DFT results

Cs2Sb3O(PO4)3 (space group P-1); r²SCAN; average phonon frequency of the Cs atoms 59 cm^-1; average phonon frequency of the Sb atoms 152 cm^-1; average phonon frequency of the P atoms 627 cm^-1; average phonon frequency of the O atoms 479 cm^-1
tetragonal BaSnF4 (barium tin tetrafluoride) (space group P4/nmm, no. 129), hole-type charge carriers; HSE06 with spin–orbit coupling; S (600 K, doping 1e+18 cm⁻³) 792 μV/K; S (600 K, doping 1e+19 cm⁻³) 594 μV/K; S (600 K, doping 1e+20 cm⁻³) 395 μV/K; S (600 K, doping 1e+21 cm⁻³) 198 μV/K
orthorhombic Ca2Cu3O5 (space group Cmmm, no. 65), at 300 K; r²SCAN; phonon frequency below which 50% of the heat is carried for a grain size of 100 nm 130 cm^-1; phonon frequency below which 90% of the heat is carried for a grain size of 100 nm 267 cm^-1
CrPO4 (space group Imma); r2SCAN+U; shortest P–O distance 1.50 angstrom; shortest Cr–O distance 1.95 angstrom